Computed values

Formula  Symmetry  Case  Theory  Remark  Substitution energy [eV]
Sc3Zr  P-6m2  Nb substituting for Zr, 1 in 9  SevenNet-0 (machine-learned potential)  -  0.2
PtBaN  P4₂/mmc, No. 131  platinum-site lead, 1 out of 8  DFT-PBEsol  -  3.1
zinc blende BeTe  -  beryllium-site platinum, 1 out of 16  PET-OMat-S (machine-learned potential)  -  1.7
Al₆CuNiPt₂  Cm, No. 8  platinum-site manganese (next to 8 Al, 2 Cu and 1 Pt), 1 out of 6  MS-PBEl  doubtful: it includes the strain energy of another functional's geometry  2.9
Zr₃O  P6₃22, No. 182  zirconium-site nickel, 1 out of 18  r²SCAN-L  doubtful: it includes the strain energy of another functional's geometry  1.4
stannite-type SnCdCu₂S₄  -  copper-site iron, 1 out of 8  DFT-PBEsol  -  0.8
Hf₅ScC₆  C2/m, No. 12  hafnium-site niobium (site 1 of 3), 1 out of 20  DFT-PBEsol  -  0.1
InAu₄Ca₅  P4/mmm, No. 123  gold-site palladium (site 2 of 2), 1 out of 16  PET-OMat-S (machine-learned potential)  -  0.3
HfGe3Si2N8  C2/m  As substituting for N (next to 1 Ge, 1 Hf and 2 Si), 1 in 16  MACE-MPA-0 (machine-learned potential)  -  3.7
Mo₂Ta₂SSe₇  Pm, No. 6  selenium-site iodine (site 4 of 7), 1 out of 14  r²SCAN+D3(BJ)  -  0.1
Ga2AlAs3  Cc  Sn substituting for As (site 3 of 3), 1 in 24  PET-OMat-S (machine-learned potential)  -  1.6
Cu2ZnSnS4  I-4  Ag substituting for Zn, 1 in 4  r²SCAN+rVV10+SOC  doubtful: it includes the strain energy of another functional's geometry  1.7